crystal  symmetry  case  theory  remark  result
Sr3Tl6As4P2  P-1  -  r2SCAN meta-GGA  -  P–neighbour distance averaged over the 3 closest atoms 2.720 Å
Nb3Mo2CrC6  C2/m  -  DFT (PBEsol)  -  C–neighbour distance averaged over the 6 closest atoms 2.209 Å
Hf6TiN7  R-3  neutral H interstitial, 28-atom cell, from the pure elements  r2SCAN+SOC  doubtful: it includes the strain energy of another functional's geometry  defect formation energy 1.53 eV
FePd6Au5  Cmmm  (010) face, 6.0-Å-thick slab  HSE06 hybrid DFT  -  work function 5.18 eV
Au12AgZn3  P4/mmm  neutral Au vacancy (site 4 of 5), 32-atom cell, from the pure elements  r2SCAN meta-GGA  -  defect formation energy 0.46 eV
PtPd6Ag2  C2/m  -  PET-MAD-S 1.6 (machine-learned potential)  without LO-TO splitting  highest phonon wavenumber at q = 0 (without LO–TO splitting) 198 cm-1
Hf2TiS2Se4  -  sheet  DFT (PBEsol)  -  E_vac − E_VBM 5.41 eV
La2Cu2O5  C2/m  (100) face, 18.3-Å-thick slab  r2SCAN meta-GGA  -  theoretical energy gap 0.00 eV